Computed values

3C-SiC in F-43m, Mn-on-Si substitution, defect conc. 1E20/cm3, q = +1, 2 unpaired e⁻, excl. free-carrier scattering by PBEsol (partly with r2SCAN force constants) + T-matrix and Boltzmann transport (remark: the same calculation in r2SCAN missed its lab check on dopants that give free carriers; the defect's scattering is probably a little low; leaves out scattering by the defect's spin or reorientation; may not be converged in the phonon mesh; from a small supercell, whose images affect the defect strongly) -> κ_ph at T = 200 K 403 W/m-K, κ_ph at T = 400 K 194 W/m-K, κ_ph at T = 600 K 133 W/m-K